Computed values

When a pair made of a Ca dopant on a Ga site and a Mn dopant on a Ga site in GaN (charge +1, spin 1, about Cs symmetry, nucleus: N with 1 Mn at 1.82 Å and 3 Ga at 2.02 to 2.03 Å, 1.82 Å from the atom with the most spin, mean of 2 alike) is calculated with HSE, the N_p↑ − N_p↓ in the atom's PAW sphere is -0.055 electrons.
We ran HSE on a pair made of a N dopant on an O site and a N dopant on an O site in anatase (TiO2) (charge +1, spin 1/2, about Cs symmetry, nucleus: N with 1 N at 1.31 Å and 2 Ti at 1.90 to 1.93 Å, part of the defect, 1.31 Å from the atom with the most spin) (remark: this charge is never the stable one) and found that its N_p↑ − N_p↓ in the atom's PAW sphere is 0.209 electrons.
We ran HSE on a pair made of a substitutional N atom and a substitutional S atom in Si (charge 0, spin 1/2, about C3v symmetry, nucleus: N with 3 Si at 1.83 Å, part of the defect, 4.48 Å from the atom with the most spin) (remark: the cell is far too small for this state; sensitive to the k-mesh) and found that its N_p↑ − N_p↓ in the atom's PAW sphere is 0.003 electrons.
We ran HSE on Cu on Hf's site in HfSiO4 (I41/amd) (charge 0, spin 3/2, about Cs symmetry, nucleus: O with 1 Si at 1.67 Å and 1 Hf at 2.15 Å, 2.88 Å from the atom with the most spin) (remark: a lower, rearranged state exists; the ground state is unsure) and found that its N_p↑ − N_p↓ in the atom's PAW sphere is 0.613 electrons.
We ran HSE on a pair made of a N dopant on an O site and an O vacancy in rutile GeO2 (P42/mnm) (charge 0, spin 1/2, about C2v symmetry, nucleus: N with 3 Ge at 1.80 to 1.88 Å, part of the defect, 4.37 Å from the atom with the most spin) (remark: this charge is never the stable one) and found that its N_p↑ − N_p↓ in the atom's PAW sphere is 0.043 electrons.
We ran HSE on a pair made of a F dopant on an O site and a La dopant on a Zr site in zircon-type ZrSiO4 (charge +1, spin 1/2, about C1 symmetry, nucleus: O with 1 Si at 1.60 Å, 1 Zr at 2.14 Å and 1 La at 2.45 Å, 2.43 Å from the atom with the most spin) (remark: the defect's images may have set the spin's place) and found that its N_p↑ − N_p↓ in the atom's PAW sphere is 0.072 electrons.
We ran HSE on a Pd dopant on a Ga site in β-Ga2O3 (C2/m) (charge -1, spin 1, on the Ga site with 6 O at a mean 2.00 Å, about Cs symmetry, nucleus: O with 3 Ga at 1.84 to 2.03 Å and 1 Pd at 2.17 Å, 2.17 Å from the atom with the most spin, mean of 3 alike) and found that its N_p↑ − N_p↓ in the atom's PAW sphere is 0.069 electrons.
We ran HSE on a pair made of a Si dopant on an Al site and a Zn dopant on an Al site in α-Al2O3 (R-3c) (charge +1, spin 1/2, about C1 symmetry, nucleus: O with 4 Al at 1.85 to 1.99 Å, 5.92 Å from the atom with the most spin) and found that its N_p↑ − N_p↓ in the atom's PAW sphere is 0.021 electrons.
When a Zn dopant on a Ti site in tetragonal TiSrO3 (I4/mcm) (charge -1, spin 1/2, about C1 symmetry, nucleus: O with 2 Ti at 1.98 to 2.10 Å and 3 Sr at 2.70 to 2.80 Å, 2.34 Å from the atom with the most spin) is calculated with HSE (remark: this charge is never the stable one; some of the distortion may be the host's own), the N_p↑ − N_p↓ in the atom's PAW sphere is 0.355 electrons.
We ran HSE on La on Zr's site next to N on O's site in monoclinic ZrO2 (P21/c) (charge -1, spin 1/2, on the O site with 4 Zr at a mean 2.21 Å, about C1 symmetry, nucleus: O with 2 Zr at 1.98 to 2.07 Å and 1 La at 2.24 Å, 4.49 Å from the atom with the most spin) (remark: this charge is never the stable one) and found that its N_p↑ − N_p↓ in the atom's PAW sphere is 0.014 electrons.
We ran HSE on Ni on Al's site in wurtzite AlN (P63mc) (charge +1, spin 1, about C3v symmetry, nucleus: N with 4 Al at 1.89 to 1.90 Å, 4.76 Å from the atom with the most spin, mean of 3 alike) (remark: may be spin-contaminated) and found that its N_p↑ − N_p↓ in the atom's PAW sphere is -0.018 electrons.
When a Bi dopant on an Y site in C-type Y2O3 (charge -1, spin 1/2, on the Y site with 6 O at a mean 2.28 Å, about C3 symmetry, nucleus: O with 4 Y at 2.25 to 2.31 Å, 3.96 Å from the atom with the most spin, mean of 3 alike) is calculated with HSE (remark: this charge is never the stable one), the N_p↑ − N_p↓ in the atom's PAW sphere is 0.009 electrons.
We ran HSE on Sr on Hf's site next to W on Hf's site in HfZrO4 (Pc) (polar orthorhombic phase, Hf and Zr in alternate (001) planes, charge +1, spin 1/2, about C1 symmetry, nucleus: O with 1 O at 2.08 Å, 2 Zr at 2.20 to 2.33 Å and 2 Hf at 2.21 to 2.24 Å, 2.08 Å from the atom with the most spin) (remark: this charge is never the stable one) and found that its N_p↑ − N_p↓ in the atom's PAW sphere is 0.306 electrons.
When a pair made of a Hf dopant on a Si site and a S dopant on an O site in alpha-quartz SiO2 (P3221) (charge +1, spin 1/2, about C1 symmetry, nucleus: O with 1 Si at 1.61 Å and 1 Hf at 1.89 Å, 2.9 Å from the atom with the most spin) is calculated with HSE, the N_p↑ − N_p↓ in the atom's PAW sphere is 0.013 electrons.
We ran HSE on Fe on La's site in hexagonal La2O3 (P-3m1) (charge +2, spin 7/2, about Cs symmetry, nucleus: O with 1 Fe at 1.91 Å and 3 La at 2.61 to 2.85 Å, 1.91 Å from the atom with the most spin) and found that its N_p↑ − N_p↓ in the atom's PAW sphere is 0.368 electrons.
When a Cu dopant on a B site in cubic BN (charge -1, spin 1/2, about Cs symmetry, nucleus: N with 3 B at 1.49 to 1.51 Å and 1 Cu at 1.82 Å, 1.82 Å from the atom with the most spin) is calculated with HSE, the N_p↑ − N_p↓ in the atom's PAW sphere is 0.044 electrons.
We ran HSE on a pair made of a N dopant on an O site and a Zn dopant on a Sn site in cassiterite (SnO2) (charge +2, spin 1/2, about C1 symmetry, nucleus: O with 1 N at 1.36 Å and 2 Sn at 2.21 to 2.26 Å, 1.36 Å from the atom with the most spin) and found that its N_p↑ − N_p↓ in the atom's PAW sphere is 0.052 electrons.
We ran HSE on a Pd dopant on an In site in c-In2O3 (charge 0, spin 1/2, on the In site with 6 O at a mean 2.18 Å, about Ci symmetry, nucleus: O with 1 Pd at 2.06 Å and 3 In at 2.18 to 2.24 Å, 2.06 Å from the atom with the most spin, mean of 2 alike) and found that its N_p↑ − N_p↓ in the atom's PAW sphere is 0.011 electrons.
We ran HSE on an Os dopant on a Mg site in MgO (charge +2, spin 1, about D4h symmetry, nucleus: O with 1 Os at 1.98 Å and 5 Mg at 2.17 to 2.30 Å, 1.98 Å from the atom with the most spin, mean of 2 alike) and found that its N_p↑ − N_p↓ in the atom's PAW sphere is 0.096 electrons.